Task: estimate the PBEsol result for PbSi<sub>11</sub> (lead silicide) (space group P3m1, No. 156) (cell parameters taken from GeSi<sub>11</sub>).
Answer: bulk modulus 103 GPa

Q: What does MACE-MPA-0 (machine-learned potential) give for TaReMo<sub>2</sub>P<sub>4</sub> (tantalum rhenium molybdenum phosphide) (space group Pmm2, No. 25)?
A: The bulk modulus is 261 GPa.

Q: What does LDA give for ordered InP<sub>0.5</sub>As<sub>0.5</sub> (space group P3m1, No. 156)?
A: The bulk modulus is 63 GPa.

Q: What does LDA give for Sc<sub>2</sub>YN<sub>3</sub> (scandium yttrium nitride) (space group Immm, No. 71)?
A: The bulk modulus is 205 GPa.